Simulation summary

crystal  space group  system  theory  remark  result
KV2O5  P21/m  -  DFT-PBEsol  -  shear modulus G 18 GPa; Young's modulus E 41 GPa
TaPdAg  P4/nmm, no. 129  -  DFT-r2SCAN  -  net magnetization 0.00 μB per atom
Ni₃₁GeO₃₂  Pm3̄m, no. 221  -  r2SCAN+U  -  shear modulus G 103 GPa; Young's modulus E 266 GPa
ScHf2ZrN5  Cmcm  (012) surface  DFT-r2SCAN  -  surface energy σ 1.84 J/m²
Ag2BiCl2F3  P-1  Pb on Bi's site  r2SCAN, against HSE06's band edges  relaxed again to a c axis 7% shorter than its try's  dopant acceptor level above the VBM 0.99 eV; depth of the defect's deepest level from the nearer band edge 0.99 eV
W₁₆Mo₁₅Sb  Immm, no. 71  single antimony impurity atom  DFT-r2SCAN  with the Sb on W  enthalpy of solution of the dopant 1.31 eV; enthalpy of solution of the dopant at saturation 1.31 eV; change in supercell volume induced by a single dopant atom 3.6 Å3; vacancy–solute binding energy E_b 1.01 eV
Ir3AuSn4  Pmn21  (010) surface, slab: large  the study of adsorption in BEEF-vdW (on RPBE's structures)  -  Bayesian error estimate σ for the adsorption energy of hydrogen (BEEF-vdW) 0.09 eV; Bayesian error estimate σ for the adsorption energy of sulfur (BEEF-vdW) 0.11 eV; BEEF-vdW ensemble uncertainty in the adsorption energy difference between H and S 0.14 eV
L21 ScNi₂Al  -  -  DFT-r2SCAN  -  net magnetization 0.00 μB per atom
CuAl5O8  F-43m  -  DFT-r2SCAN  -  atomic volume 9.2 Å³ per atom
Bi₂AsS₂  C2/m, no. 12  -  DFT-HSE06  -  computed direct band gap 0.68 eV
Hf₂CBi₂  R3̄m, no. 166  -  vdW-DF-cx  -  atomic volume 21.6 Å³ per atom
KCu₂PSe₄  P3₁21, no. 152  -  DFT-HSE06  -  computed direct band gap 2.03 eV